Computed values

CsKCeF6 (P-31c)
functional: r2SCAN
energy above hull: 56 meV/atom
cohesive energy: 4.77 eV/atom
density: 3.21 g/cm³